Calculations on a neutral Zn vacancy (site 2 of 2) in BeZn3S2Se2 (space group Cmm2) (32-atom cell) with HSE06 yield a calculated width of the largest electronic gap close to E_F of 3.156 eV and a calculated highest occupied to lowest unoccupied eigenvalue gap of 0.000 eV.
Calculations on the GeSi₂Sn (1 0 0) surface (space group P2/m, #10) (13.3 Å film with H-terminated surfaces) with r²SCAN+rVV10 yield an ionization potential (IP) of 4.28 eV.
With r2SCAN, we obtain for Ti15BiGa8N8 (space group P3m1) a lattice parameter a of 6.043 Å and a c of 13.62 Å.
With HSE06, we obtain for La₂O₅Te₂Zr₂ (space group I4/mmm, #139) a calculated width of the largest electronic gap close to E_F of 1.854 eV and a calculated highest occupied to lowest unoccupied eigenvalue gap of 1.854 eV.